Computed values

WC gives the cubic Al1 Cu2 Pt1 (110) surface (F4̄3m) (6.3 Å film) a computed energy gap of 0.0 eV.